Ta-terminated ditantalum nitride (0001)–beryllium(0001) interface / r2SCAN+rVV10 / spacing: 1.91 Å
interface of Ba0.5Pb0.5Hf0.75Ti0.25O3 with potassium tantalate (substrate: Ba0.5Pb0.5Hf0.75Ti0.25O3(001)) / a dielectric-dependent hybrid with spin–orbit coupling (remark: this method failed a lab check: barrier for electrons) / electron barrier from the first layer into the second: -0.556 eV
Ca0.5Pb0.5GeO3/LaAlO3 on Ca0.5Pb0.5GeO3(001) / a dielectric-dependent hybrid with spin–orbit coupling (remark: this method failed a lab check: barrier for electrons) / electron barrier from the first layer into the second: 2.612 eV
tetragonal PdHg(101)/tetragonal AgYTe2(100) interface / r2SCAN+rVV10 (remark: this method failed a lab check: work of separation) / work of separation: 0.94 J/m²